Simulation summary

Within r2SCAN meta-GGA, the (11-21) surface of Nb2MnFe3 (P63/mmc) is found to have a surface energy σ of 2.7 J/m^2.
Within r2SCAN meta-GGA, the cobalt gallium carbide Co3GaC (Pm-3m) is found to have a modulus of elasticity in shear of 110 GPa and an elastic modulus of 282 GPa.
Within r2SCAN meta-GGA, Pd3Ag2 (R-3m) (remark: the magnetic order is undecided) is found to have a net spin moment of 0.1 μB/atom.
Within r2SCAN meta-GGA, a (110)-oriented Ca8Mg8(AsO4)7(PO4)F8 surface (C2) is found to have a surface energy σ of 1.1 J/m^2.
the erbium iridium phosphide ErIrP (Pnma) was studied in r2SCAN meta-GGA, where its ρ_calc equals 13.03 g/cm^3, its energy above the convex hull of competing phases equals 86 meV per atom and its density of states at the Fermi level equals 0.43 per eV per atom.
Sr2ZrO4 (Pbam) was studied in G₀W₀@r2SCAN, where its calculated E_g (G0W0) equals 5.74 eV.
The (130) surface of Ti3GaN (Cmcm) was studied in RPBE, where its RPBE-calculated hydrogen adsorption energy ΔE_H* equals -1.04 eV.
a (101)-oriented Ag8Ga7BSe8S8 surface (P1) was studied in r2SCAN meta-GGA, where its surface energy σ equals 0.4 J/m^2.